Simulation summary

| Crystal | Space group | Functional | Result |
|---|---|---|---|
| Na3Fe5O9 | C2/c | r2SCAN+U | average Bader volume of Na 8.6 Å³; average Bader volume of Fe 9.2 Å³; average Bader volume of O 15.9 Å³ |
| triclinic AgHg2NpO6 | P-1, no. 2 | r2SCAN+rVV10 | average Bader volume of Ag 17.7 Å³; average Bader volume of Hg 19.6 Å³; average Bader volume of Np 13.3 Å³; average Bader volume of O 13.0 Å³ |
| monoclinic Sr2GeAs2 | P21/c, no. 14 | r2SCAN+rVV10 | average Bader volume of Sr 20.0 Å³; average Bader volume of Ge 22.5 Å³; average Bader volume of As 37.3 Å³ |
| tetragonal ErNi2P2 | I4/mmm, no. 139 | r2SCAN | average Bader volume of Er 14.1 Å³; average Bader volume of Ni 11.3 Å³; average Bader volume of P 15.8 Å³ |